First-principles data

With DFT-HSE06, we obtain for a Ti atom occupying an In lattice site (TiIn) (6-fold site) in In₃Pd₂ in P3̄m1, #164 (1 in 18) a substitution energy of 0.7 eV.
Calculations on a Sc atom occupying a Ca lattice site (ScCa) in LaMg₂Ca in Fm3̄m, #225 (1 in 8) with BEEF-vdW (remark: doubtful: it includes the strain energy of another functional's geometry) yield a substitution energy of 0.3 eV.
Calculations on a Hf atom occupying a Zr lattice site (HfZr) (next to 8 In, 1 Mg and 3 Zr) in In₆Zr₅Mg in P1̄, #2 (1 in 10) with DFT-r2SCAN yield a substitution energy of 0.4 eV.
Calculations on Sb substituting for Sn (site 2 of 3) in LuMn6Sn6 in P6/mmm (1 in 18) with PET-OMat-S (machine-learned potential) yield a substitution energy of 0.1 eV.
With vdW-DF-cx, we obtain for Na substituting for Ca in Ca2PtAu in Fm-3m (1 in 16) (remark: doubtful: it includes the strain energy of another functional's geometry) a substitution energy of 1.3 eV.
With r2SCAN+rVV10, we obtain for an Au atom occupying an Ir lattice site (AuIr) in Al₄CuAg₂Ir in P3m1, #156 (1 in 4) a substitution energy of 1.0 eV.
With GAM, we obtain for a Cd atom occupying a Mg lattice site (CdMg) (site 2 of 5) in SnInMg₁₄ in P4/mmm, #123 (1 in 28) a substitution energy of -0.1 eV.
Calculations on a Nb atom occupying a Hf lattice site (NbHf) (next to 3 S and 3 Se) in Hf₄S₄SeTe₃ in P3m1, #156 (1 in 12) with r2SCAN+D3(BJ) yield a substitution energy of 2.5 eV.
With DFT-HSE06, we obtain for Ag substituting for Ti (site 2 of 3) in Ti3TaAl2C2 in P3m1 (1 in 12) a substitution energy of 4.4 eV.
With DFT-r2SCAN, we obtain for an Ag atom occupying a Zn lattice site (AgZn) in ZnSr₂TeO₆ in C2/m, #12 (1 in 4) a substitution energy of 4.0 eV.
Calculations on a Mo atom occupying a Ti lattice site (MoTi) (site 1 of 3) in Cu₃CoTi₄ in P4mm, #99 (1 in 16) with PET-OMat-S (machine-learned potential) yield a substitution energy of 0.4 eV.
With r2SCAN-L, we obtain for a C atom occupying a P lattice site (CP) (site 2 of 2) in Al₆GaP₄As₃ in Imm2, #44 (1 in 8) (remark: doubtful: it includes the strain energy of another functional's geometry) a substitution energy of 2.4 eV.
With DFT-r2SCAN, we obtain for an In atom occupying a Zr lattice site (InZr) in Co₇Zr₄Ge₆ in Im3̄m, #229 (1 in 8) a substitution energy of 2.9 eV.
Calculations on Ba substituting for La in LaNiO6At in P312 (1 in 6) with SOGGA (remark: doubtful: it includes the strain energy of another functional's geometry) yield a substitution energy of 2.5 eV.
With DFT-r2SCAN, we obtain for an Au atom occupying a Pd lattice site (AuPd) in Ag₅Pd in Cmmm, #65 (1 in 6) (remark: doubtful) a substitution energy of 0.1 eV.
Calculations on a Te atom occupying a Sb lattice site (TeSb) (site 3 of 3) in Ga₇AsSb₆ in Imm2, #44 (1 in 12) with SevenNet-l3i5 (machine-learned potential) yield a substitution energy of -0.2 eV.